{"compound": "A15 Mo3Pt", "space_group": "Pm-3n", "system": "Pd substituting for Mo, 2.08% Pd", "method": "HSE06 hybrid DFT", "remark": "doubtful", "DOS within ~0.4 eV of E_F [states/eV per atom]": 0.757}
{"compound": "Ga3Al3SbP2As3", "space_group": "Cm", "method": "GGA-PBEsol", "K_0 [GPa]": 72}